Simulation summary

MoSSe [Cm], sheet, 1 layer by PET-MAD-S 1.6+D3(BJ) (machine-learned potential) -> cleaving energy 0.43 J/m2
spinel ZnIn2O4 by mBJ -> calculated band gap Eg 3.36 eV
InGa2Al2N5 [Cm], neutral N vacancy (next to 4 Al), 30-atom cell, from the pure elements by r²SCAN -> E_form 5.96 eV
MoSi2-type Au2Al [I4/mmm], (001) slab, 4.4 Å thick film by GGA-PBE (remark: doubtful: it includes the strain energy of another functional's geometry) -> surface energy per unit area 0.91 J/m2